scheelite-type barium molybdate (space group No. 88), -1.5% biaxial strain in the (001) plane
functional: DFT-PBEsol
theoretical E_gap: 4.1 eV
lab value: unstrained BaMoO4 (scheelite, I41/a): optical gap = 4.3 eV (powder, solid-state synthesis at 900 C, crystallite size 154 nm, UV-Vis absorption)

HgZn2SSe2 (space group No. 44)
functional: mBJ
theoretical E_gap: 1.6 eV

ZrRhAs (space group No. 216)
functional: LDA+SOC
theoretical E_gap: 1.1 eV

Lu2B (space group No. 166), on the lattice of Gd2B
functional: DFT-PBEsol
theoretical E_gap: 0.0 eV

ordered In0.5Ga0.25Al0.25N (space group No. 160)
functional: DFT-HSE06
theoretical E_gap: 1.6 eV

ordered Cd0.75Zn0.25S0.75Te0.25 (space group No. 156), +3% biaxial strain in the (0001) plane, other dimensions held
functional: PBE0
theoretical E_gap: 1.3 eV

Co2NiGe2 (space group No. 160), +1.6% uniaxial strain along [11-20]
functional: DFT-r2SCAN
theoretical E_gap: 0.0 eV

SrLaPSe (space group No. 160)
functional: revM06
theoretical E_gap: 2.9 eV

MnCo2Ga3 (space group No. 123), -1.2% biaxial strain in the (110) plane
functional: DFT (LDA)
theoretical E_gap: 0.0 eV

ordered Mg0.25Hg0.75Se (space group No. 215), on the lattice of MgHg3S4
functional: DFT-PBEsol
theoretical E_gap: 0.2 eV

In4N2PAs (space group No. 82), +3% biaxial strain in the (001) plane
functional: vdW-DF2
theoretical E_gap: 0.0 eV

Au3InBi2 (space group No. 139)
functional: DFT-HSE06
theoretical E_gap: 0.0 eV

Nb2MoO8 (space group No. 35)
functional: DFT-PBEsol
remark: doubtful: two programs disagree under PBEsol
theoretical E_gap: 1.3 eV

Mg6SO3Se2 (space group No. 1)
functional: DFT-HSE06
theoretical E_gap: 2.8 eV

Ba2AuAs (space group No. 225)
functional: DFT-HSE06
theoretical E_gap: 0.9 eV

WRu3 (space group Pm-3m)
functional: HSE03
theoretical E_gap: 0.0 eV

Ir4Cu3 (space group R3)
functional: DFT (LDA)
theoretical E_gap: 0.0 eV

Hf3SnO8 (space group P2)
functional: GW (G0W0@HSE06)
theoretical E_gap: 6.2 eV

ZnPdP (space group F-43m)
functional: HSE12s
theoretical E_gap: 0.0 eV

BeMg3O4 (space group No. 121)
functional: DFT-HSE06
theoretical E_gap: 5.6 eV

Ta2RuAl3 (space group No. 166), on the lattice of Hf2RuAl3
functional: DFT-HSE06
theoretical E_gap: 0.0 eV

Li2HgSnSSe3 (space group No. 8)
functional: DFT-PBEsol
theoretical E_gap: 0.9 eV

CdSbO2F (space group No. 11)
functional: DD-r²SCANH+SOC
theoretical E_gap: 4.1 eV

NiSiO3 (space group R-3), -1.5% uniaxial strain along [0001]
functional: DD-RSH-CAM
theoretical E_gap: 7.8 eV

MoTaC2 (space group P3m1)
functional: r²SCAN+SOC
theoretical E_gap: 0.0 eV

InGa3SbAs3 (space group Pm)
functional: HSEsol+SOC
theoretical E_gap: 0.3 eV

TiTaSb (space group I4/mmm)
functional: HSE03
theoretical E_gap: 0.0 eV

Al4NP2Bi (space group No. 25)
functional: DFT-HSE06
theoretical E_gap: 0.0 eV

Ag2ZnSiSSe3 (space group No. 8), -0.8% biaxial strain in the (100) plane
functional: DD-r²SCANH
theoretical E_gap: 1.9 eV

HgInPTe (space group No. 160), +3% biaxial strain in the (10-10) plane, other dimensions held
functional: HSE12s
remark: doubtful: the gap is so narrow that the bands may be crossed or inverted
theoretical E_gap: 0.0 eV

ordered MgS0.25Se0.5Te0.25 (space group No. 115), -0.8% uniaxial strain along [110]
functional: DFT-PBEsol
theoretical E_gap: 1.9 eV

Sc2O3 (space group P63/mmc)
functional: DFT-PBEsol
theoretical E_gap: 3.0 eV
lab value: Sc2O3 (Ia-3): band gap = 6.0 eV (approximate)